DFT results

We ran PBE+D3 on the (100) surface of Mg2SnSiN4 in I-4 (7.1 Å film) (remark: doubtful: it includes the strain energy of another functional's geometry) and found that its surface energy σ is 3.08 J m⁻².
When Hᵢ⁰ in ordered Hf₀.₇₅Ti₀.₂₅O₂ in I4̄2m (24-atom cell) is calculated with GGA-PBE, the total magnetic moment per cell is 1 μB and the largest local spin magnetic moment μ_spin is 0.473 μB.
When the (010) facet of MgSb₂ in P2₁/m (4.0 Å film) is calculated with GGA-PBEsol, the ⟨dNN⟩ is 2.785 angstrom, the separation of the film's two opposite outermost atomic planes is 1.956 angstrom and the separation of the closest pair of atoms is 2.754 angstrom.
We ran GGA-PBEsol on V_Te⁰ in ordered SnSe₀.₅Te₀.₅ in R3̄m (28-atom cell) and found that its calculated energy separation between the highest filled and lowest empty states is 0.000 eV.